First-principles data

Hf4Mn3Cu (space group #47) was studied in r2SCAN, where its formation energy equals -0.03 eV/atom. Sc5Ru4Cd (space group #123) was studied in r2SCAN, where its formation energy equals -0.57 eV/atom. Within r2SCAN+rVV10, (C6H10O4N2)Cl2 (space group #2) is found to have a formation energy of -0.58 eV/atom. KPu2Br8 (space group P-1) was studied in r2SCAN+rVV10, where its formation energy equals -1.77 eV/atom. Within r2SCAN, MnPt2Cu (space group #123) is found to have a formation energy of -0.49 eV/atom. Within r2SCAN, LaPtCuGa5 (space group #44) is found to have a formation energy of -0.57 eV/atom. Within r2SCAN, SrNiAs2 (space group #63) is found to have a formation energy of -0.81 eV/atom. Li3InN2 (space group #206) was studied in r2SCAN, where its formation energy equals -0.45 eV/atom.